Crystal  Space group  Case  Functional  Remark  Result  experiment
ordered In0.8Ga0.2P0.6As0.4 (11-20)  R3m  d_slab = 4.2 Å  LAK  doubtful: it includes the strain energy of another functional's geometry  surface energy 0.50 J/m²  -
ordered Mg0.25Zn0.75O  Amm2  -  DFT-LDA  doubtful: it includes the strain energy of another functional's geometry  formation energy -1.86 eV per atom  -
alpha-lithium nitride  -  Pb dopant on a Li site (6-fold site), site fraction 1/24  PET-OMat-S (machine-learned potential)  -  substitution energy 1.93 eV  -
H2NiO2  P-3m1  sheet, 4 layers  r2SCAN+rVV10  -  computed band gap 1.95 eV  H2NiO2 (P-3m1): optical gap 3.7 eV (approximate, p-type, discharged electrode material, optical absorption)